[SG4] Y2InN (R-3m): N(E) within ~0.2 eV of EF = 0.612 states/eV per atom, mean Fermi speed = 4.019 10⁵ m/s
[vdW-DF-C09] IrGa2 (Fm-3m): N(E) within ~0.2 eV of EF = 0.430 states/eV per atom, mean Fermi speed = 8.706 10⁵ m/s
[r²SCAN] Fe4Ir (I4/m): N(E) within ~0.2 eV of EF = 0.484 states/eV per atom, spin polarisation of the electronic states near the Fermi level = -15.08 %, largest local magnetic moment (spin contribution) = 2.938 Bohr magnetons
[PBEsol] Ta3WCo2 (Fmm2), -1.5% biaxial strain in the (001) plane: N(E) within ~0.2 eV of EF = 0.848 states/eV per atom, strain energy = 7.456 meV per atom, average in-plane stress (tensile positive) = -5.567 GPa
[LDA] Zn3BN3 (P4/mmm): N(E) within ~0.2 eV of EF = 0.070 states/eV per atom
[PBEsol] CaY3 (Pmm2): N(E) within ~0.2 eV of EF = 1.902 states/eV per atom, mean Fermi speed = 2.042 10⁵ m/s, Drude plasma energy ħω_p averaged over directions = 3.006 eV, direction-averaged ρλ = 13.48 10⁻¹⁶ Ω m², structural energy difference relative to the P-6m2 form = 38.63 meV per atom
[PBEsol] TaW2Ru (F-43m): N(E) within ~0.2 eV of EF = 0.725 states/eV per atom, mean Fermi speed = 4.188 10⁵ m/s, GH = 124.4 GPa, polycrystalline Young's modulus (Hill) = 327.3 GPa, single-crystal elastic constant C11 = 456.6 GPa, single-crystal elastic constant C12 = 214.7 GPa
[r²SCAN] ZrPt5As (P4/mmm): N(E) within ~0.2 eV of EF = 0.357 states/eV per atom
[PBEsol] Ca3Mg (P-6m2): N(E) within ~0.2 eV of EF = 1.207 states/eV per atom, Drude plasma energy ħω_p averaged over directions = 3.482 eV, Drude plasma frequency for light polarized in the basal plane = 3.153 eV, Drude plasma energy ħω_p along the c axis = 4.061 eV, direction-averaged ρλ = 17.11 10⁻¹⁶ Ω m², product of resistivity and electron mean free path in the ab plane = 19.63 10⁻¹⁶ Ω m²
[r2SCAN+D3(BJ)] PdCu2 (C2/m), at 8 GPa: N(E) within ~0.2 eV of EF = 0.299 states/eV per atom
[HSE06] HfTi4Mn (C2/m), -3.6% biaxial strain in the (001) plane, other dimensions held: N(E) within ~0.2 eV of EF = 0.447 states/eV per atom, strain energy = 49.53 meV per atom, average in-plane stress (tensile positive) = -14.20 GPa
[HSE06] NbRh3Ga2 (P4/mmm), on the lattice of VRh3Ga2: N(E) within ~0.2 eV of EF = 0.252 states/eV per atom
[PBEsol] WAu5 (R32) (remark: doubtful: the cells may be in different spin or electronic states, so their differences needn't come from the stated change): N(E) within ~0.2 eV of EF = 0.909 states/eV per atom, Drude plasma energy ħω_p averaged over directions = 2.940 eV, Drude plasma frequency for light polarized in the basal plane = 2.606 eV, Drude plasma energy ħω_p along the c axis = 3.514 eV, direction-averaged ρλ = 14.81 10⁻¹⁶ Ω m², product of resistivity and electron mean free path in the ab plane = 19.03 10⁻¹⁶ Ω m²
[HSE06] RuIr3 (Pmmm): N(E) within ~0.2 eV of EF = 0.704 states/eV per atom, mean Fermi speed = 6.878 10⁵ m/s
[LDA] HfNi6Ga (P4/mmm): N(E) within ~0.2 eV of EF = 0.720 states/eV per atom
[LDA] TiGe (P4/mmm): N(E) within ~0.2 eV of EF = 0.574 states/eV per atom, mean Fermi speed = 4.283 10⁵ m/s
[LDA] Zr2Mo2CN (P2/m): N(E) within ~0.2 eV of EF = 0.442 states/eV per atom
[PBEsol] Zr2MoRh (P4/mmm), on the lattice of Zr2MoAg: N(E) within ~0.2 eV of EF = 0.891 states/eV per atom, mean Fermi speed = 3.162 10⁵ m/s, Drude plasma energy ħω_p averaged over directions = 4.316 eV, Drude plasma frequency for light polarized in the basal plane = 4.378 eV, Drude plasma energy ħω_p along the c axis = 4.188 eV, direction-averaged ρλ = 11.27 10⁻¹⁶ Ω m²
[r2SCAN+SOC] MoSSe (P21/m), on the lattice of ZrSSe: N(E) within ~0.2 eV of EF = 0.623 states/eV per atom
[LDA] ordered In0.5Ga1.5NAs (R3m): N(E) within ~0.2 eV of EF = 0.250 states/eV per atom
[HSE06] YCuAl5 (P4/mmm): N(E) within ~0.2 eV of EF = 0.241 states/eV per atom
[rev-vdW-DF2] PdGe2TeS4Se (P1), on the lattice of PdPt2TeS4Se: N(E) within ~0.2 eV of EF = 0.208 states/eV per atom
[HSE06] MgY3O (Pm-3m): N(E) within ~0.2 eV of EF = 0.379 states/eV per atom, GH = 54.43 GPa, polycrystalline Young's modulus (Hill) = 131.1 GPa, single-crystal elastic constant C11 = 131.9 GPa, single-crystal elastic constant C12 = 44.82 GPa, single-crystal elastic constant C44 = 63.20 GPa
[r²SCAN] Nb4SiC2Sb (P-6m2): N(E) within ~0.2 eV of EF = 0.480 states/eV per atom
[LDA] ordered CdS0.4Se0.4Te0.2 (R3m): N(E) within ~0.2 eV of EF = 0.177 states/eV per atom
[PBEsol+SOC] L12 Pt3Ag (Pm-3m), +2.4% biaxial strain in the (001) plane: N(E) within ~0.2 eV of EF = 1.010 states/eV per atom, mean Fermi speed = 3.473 10⁵ m/s
[SOGGA] WZnAl2 (I-4m2), +2% biaxial strain in the (001) plane: N(E) within ~0.2 eV of EF = 0.143 states/eV per atom, strain energy = 12.51 meV per atom, average in-plane stress (tensile positive) = 6.843 GPa
[r²SCAN] φ-AgIn2, -3% biaxial strain in the (001) plane: N(E) within ~0.2 eV of EF = 0.364 states/eV per atom, average in-plane stress (tensile positive) = -3.312 GPa
[SCAN] Rh3Pt (I4/mmm): N(E) within ~0.2 eV of EF = 1.329 states/eV per atom, mean Fermi speed = 4.651 10⁵ m/s
[PBEsol] ZnMoN2 (P6_3mc), +1% biaxial strain in the (10-10) plane: N(E) within ~0.2 eV of EF = 0.042 states/eV per atom, strain energy = 3.744 meV per atom, average in-plane stress (tensile positive) = 5.649 GPa
[vdW-DF-cx] ScZn3 (P6_3/mmc): N(E) within ~0.2 eV of EF = 0.485 states/eV per atom
[PBEsol] Al2PtPd (P4/mmm): N(E) within ~0.2 eV of EF = 0.332 states/eV per atom, mean Fermi speed = 9.278 10⁵ m/s, GH = 43.99 GPa, polycrystalline Young's modulus (Hill) = 122.3 GPa, single-crystal elastic constant C11 = 201.6 GPa, single-crystal elastic constant C12 = 179.2 GPa